Simulation summary

When ordered MnSb₀.₅As₀.₅ (P6̄m2, hexagonal) (1:1 superlattice) is calculated with r2SCAN, the magnetic moment is 1.58 μB per atom.
We ran PET-OMAD-S (machine-learned potential) on ordered Hf₀.₅Zr₀.₅VRe (Imm2, orthorhombic) (1:1 superlattice) and found that its shear modulus (Hill average) is 45.03 GPa, its Young's modulus (Hill average) is 124.8 GPa, its highest zone-centre vibration of the computed cell is 329.9 cm⁻¹, its Poisson's ratio (Hill average) is 0.385, its longitudinal speed of sound in a polycrystal is 4.390 km/s and its transverse speed of sound in a polycrystal is 1.896 km/s.
We ran PBE on Co₄AgAuZn₂ intermetallic (P2/m, monoclinic) (1:1 superlattice) and found that its magnetic moment is 0.77 μB per atom.
We ran rev-vdW-DF2 on ordered Ta₀.₅Nb₀.₅STe (P3m1, trigonal) and found that its volume is 23.2 Å³ per atom.
We ran PBEsol on Hg2Zn2TeSSe2 (R3m) (1 + 1 superlattice) and found that its formation energy is -0.35 eV per atom.
We ran PBEsol on GeSiAs₂O (Cc, monoclinic) and found that its hole mass (harmonic mean over directions) is 0.516 m_e.
We ran PBE+D3(BJ) on ordered HfSTe₀.₅Se₀.₅ (P3m1, trigonal) (4:4 superlattice) and found that its density is 7.257 g/cm³, its mean distance to the nearest neighbour is 2.613 Å, its lattice constant a is 3.690 Å, its lattice constant c is 48.72 Å, its mean distance from Se to its 3 nearest neighbours is 2.675 Å and its mean distance from Te to its 3 nearest neighbours is 2.876 Å.
When a sheet of Sb2SeTe2 (two layers, parallel, Te over Te) is calculated with PBE+D3(BJ) (remark: doubtful), the ionization energy is 5.26 eV.